Calculated properties

Q: What does r2SCAN+SOC give for HfZr2Ti3Sn3 (space group Amm2)?
A: The electronic density of states near the Fermi level (within about 0.4 eV) is 0.669 states/eV per atom and the formation energy referenced to the P-62m phases of ZrTiSn and HfTiSn is 0.350 meV per atom.

Q: What does SCAN+rVV10 give for a neutral P-on-Ca antisite in CaP3Rh4 (space group P4/mmm) (supercell of 32 atoms)?
A: The electronic density of states near the Fermi level (within about 0.4 eV) is 0.362 states/eV per atom.

Q: What does v2-sregTM give for a neutral In vacancy (next to 1 Al, 4 In and 7 Mg) in Mg5In6Al (space group Immm) (36-atom cell)?
A: The electronic density of states near the Fermi level (within about 0.4 eV) is 0.412 states/eV per atom.

Q: What does AM05 give for NTiV (space group P4/nmm)?
A: The electronic density of states near the Fermi level (within about 0.4 eV) is 0.517 states/eV per atom.

Q: What does DFT (r2SCAN) give for AuFe3N (space group Pm-3m)?
A: The electronic density of states near the Fermi level (within about 0.4 eV) is 0.622 states/eV per atom, the degree of spin polarisation around EF is -74.32 % and the highest spin moment of any atom is 2.754 Bohr magnetons.

Q: What does r2SCAN+SOC give for a neutral vacancy on the Ru sublattice (8-fold site) in AlCuMo2Ru4 (space group R-3m) (supercell of 32 atoms)?
A: The electronic density of states near the Fermi level (within about 0.4 eV) is 0.379 states/eV per atom.

Q: What does DFT (PBEsol) give for a neutral Al vacancy (next to 12 Al, 1 Fe and 1 La) in LaFeAl11 (space group P-1) (26-atom cell)?
A: The electronic density of states near the Fermi level (within about 0.4 eV) is 0.470 states/eV per atom.

Q: What does DFT-LDA give for a neutral Rb interstitial in Br6Rb2V (space group Fm-3m) (supercell of 36 atoms)?
A: The electronic density of states near the Fermi level (within about 0.4 eV) is 0.400 states/eV per atom, the degree of spin polarisation around EF is 99.37 %, the net spin magnetization integrated over the cell is 5 Bohr magnetons and the highest spin moment of any atom is 1.268 Bohr magnetons.

Q: What does DFT (PBEsol) give for Sn substituting for Tl (8-fold site) in Pd3S2Tl2 (space group R-3m) (substitution level 1/8)?
A: The electronic density of states near the Fermi level (within about 0.4 eV) is 0.500 states/eV per atom.

Task: estimate the DFT (PBEsol) result for a neutral Mg-on-Ag antisite in Ag2Mg3Y3Zn (space group P31m) (supercell of 27 atoms).
Answer: electronic density of states near the Fermi level (within about 0.4 eV) 0.780 states/eV per atom

Q: What does SCAN give for SbSc4SnTe2 (space group P2/m)?
A: The electronic density of states near the Fermi level (within about 0.4 eV) is 0.363 states/eV per atom.

Task: estimate the DFT (r2SCAN) result for AlCaGa5Ir (space group P4mm).
Answer: electronic density of states near the Fermi level (within about 0.4 eV) 0.324 states/eV per atom and formation energy referenced to the P4/mmm phases of CaIrGa6 and CaIrAl6 53.28 meV per atom